Calculated properties

unsupported 6-cation-layer Hf0.5Zr0.5O2 (101) slab cleaved from the tetragonal P42/nmc phase, indexing cell 3.6 × 3.6 × 5.2 Å, Hf–Zr alternating-plane order, bare faces, 2 Sc-for-Hf and 1 O vacancy per 45 Å² cell, dopants in the second cation layer from the surface by r²SCAN on r²SCAN+rVV10 geometries (remark: not checked against measurements; the doped film is only metastable) => E_sol, Sc from bixbyite Sc2O3, monoclinic HfO2 given off -0.170 eV per Sc, dopant-induced shift in the vacuum-level step ΔE_vac (dopant side minus far side) -0.96 eV
substrate-free ZrO2 film 6 cation layers thick, cut parallel to the (001) plane of the monoclinic P21/c crystal, 2×1 cell, bare, 2 Sc and 1 V_O per 54 Å² cell with Sc substituted for Zr, dopants in the outermost cation layer by PBEsol on r²SCAN+rVV10 geometries (remark: not checked against measurements) => E_sol, Sc from bixbyite Sc2O3, monoclinic ZrO2 given off -0.037 eV per Sc, dopant-induced shift in the vacuum-level step ΔE_vac (dopant side minus far side) -0.69 eV